First-principles data

r2SCAN meta-GGA predicts that Sc3FeSn3 (C2/m) has a mean Bader basin volume V_Bader of Sc of 13.1 Å^3, a mean Bader basin volume V_Bader of Fe of 17.6 Å^3 and a mean Bader basin volume V_Bader of Sn of 32.4 Å^3.